{"formula": "ScRu₂Sb₂", "sg": "#139", "xc": "DFT (PBEsol)", "formation enthalpy [eV atom⁻¹]": -0.19}
{"formula": "Ca2Mg5Si3", "sg": "P4mm", "xc": "r2SCAN meta-GGA", "formation enthalpy [eV atom⁻¹]": -0.28}
{"formula": "Li2RaGeSe4", "sg": "I-42m", "xc": "HSE06 hybrid DFT", "formation enthalpy [eV atom⁻¹]": -1.27}
{"formula": "Cu2HgGeOTe3", "sg": "Cm", "xc": "MACE-MPA-0 (machine-learned potential)", "formation enthalpy [eV atom⁻¹]": -0.28}
{"formula": "Y₃Pt₃Sn", "sg": "#63", "xc": "HSE06 hybrid DFT", "remark": "doubtful: it includes the strain energy of another functional's geometry", "formation enthalpy [eV atom⁻¹]": -1.23}
{"formula": "CaTiPt6", "sg": "P4/mmm", "xc": "r2SCAN meta-GGA", "formation enthalpy [eV atom⁻¹]": -0.81}
{"formula": "Ba₃CaTe₂Se₂", "sg": "#46", "xc": "r2SCAN meta-GGA", "formation enthalpy [eV atom⁻¹]": -2.17}
{"formula": "PdNi₃Sn₃", "sg": "#8", "xc": "r2SCAN meta-GGA", "formation enthalpy [eV atom⁻¹]": -0.16}